Within r2SCAN, TiMoAlN (space group P-3m1) is found to have a density of states within about 0.4 eV of the Fermi level of 0.599 states/eV per atom.

Within r2SCAN, a Ga-for-Au substitution (GaAu) in Zr6NbAu (space group C2/m) (1 out of 4) is found to have a density of states within about 0.4 eV of the Fermi level of 1.184 states/eV per atom.

KPrO2 (space group R-3m) was studied in HISS, where its calculated band gap equals 0.0 eV.

the Y6RhZn5 (010) surface (space group Cmmm) (slab thickness = 22.2 Å) was studied in MACE-MPA-0 (machine-learned potential), where its surface energy equals 1.0 J/m2.

2H-tantalum disulfide was studied in HISS, where its density of states within about 0.4 eV of the Fermi level equals 0.528 states/eV per atom.

A neutral Al vacancy (VAl) (next to 3 As and 3 P) in GaAl6P3As4 (space group P-1) (supercell size: 28 atoms) was studied in r²SCAN+SOC, where its density of states within about 0.4 eV of the Fermi level equals 0.391 states/eV per atom.

Within OFR2, K4PdAs2 (space group R-3m) is found to have a density of states within about 0.2 eV of the Fermi level of 0.853 states/eV per atom.

Y2ZrO5 (space group C2/c) was studied in TPSS, where its calculated widest gap near the Fermi level equals 4.458 eV and its calculated gap between filled and empty levels equals 4.458 eV.

W3CoB3 (space group Cmcm) was studied in OFR2, where its density of states within about 0.4 eV of the Fermi level equals 0.426 states/eV per atom.

A 2D form of InAlTe3 (space group R3m) (1 ML) was studied in optB88-vdW, where its cleavage energy equals 0.4 J/m2.

Within LDA, Cs4RuO4 (space group C2/m) is found to have a net moment of 0.2 μB/atom.

Within r2SCAN, the W2Pt3Pd (110) surface (space group Pmm2) (slab thickness = 6.8 Å) is found to have a mean distance to the nearest neighbour of 2.670 Å, a distance between the film's outermost nuclei of 4.630 Å and a shortest distance between two atoms of 2.613 Å.

An Al-for-Li substitution (AlLi) (site 1 of 3) in Li7TaO6 (space group R3) (1 out of 14) was studied in r2SCAN, where its net spin moment of the cell equals 2 μB.

Within HSE06, a thin (10-10)-oriented layer of ZrNiAuAl (ca. 11 Å thick) is found to have a calculated band gap of 0.0 eV.

NiSO (space group P4/nmm) was studied in MACE-MPA-0 (machine-learned potential), where its volume equals 14 Å³/atom.

Within r2SCAN, a neutral Rh vacancy (VRh) (14-fold site) in Ru2Rh3CoAl6 (space group I4/mmm) (supercell size: 24 atoms) is found to have a mean outward shift of the defect site's first shell of neighbours of -0.012 Å and a largest shift of a host atom of 0.037 Å.

A neutral Mg vacancy (site 1 of 3) in Mg5Rh4In (space group P4/mmm) (40-atom cell) was studied in BEEF-vdW, where its density of states within about 0.4 eV of the Fermi level equals 0.652 states/eV per atom.

Within HSE06, a Zn-for-Pd substitution (ZnPd) in MgPtPd2 (space group P4/mmm) (1 out of 16) is found to have a substitution energy of -0.9 eV.

A neutral Ag vacancy (VAg) in La3RhAg2In3 (space group P31m) (supercell size: 27 atoms) was studied in r²SCAN+SOC, where its density of states within about 0.4 eV of the Fermi level equals 0.847 states/eV per atom.

A neutral K vacancy (VK) (site 2 of 2) in K2S2O5 (space group P21/m) (supercell size: 36 atoms) was studied in r2SCAN, where its mean outward shift of the defect site's first shell of neighbours equals 0.184 Å and its largest shift of a host atom equals 0.269 Å.

The (11-20) surface of Ti3InS6 (space group R-3) (8.7 Å film) was studied in r2SCAN, where its work function equals 5.0 eV.

Within PET-OMAD-S (machine-learned potential), ScGaIn6Al2N10 (space group C2) is found to have a volume of 14 Å³/atom.

Within mBEEF, the Ta5Nb2Ni6 (10-11) surface (space group R-3m) (slab thickness = 12.5 Å) is found to have a work function of 4.3 eV.

A Cd-for-Mn substitution (CdMn) in TiMoMn4 (space group F-43m) (1 out of 16) was studied in r²SCAN+rVV10, where its substitution energy equals 2.1 eV.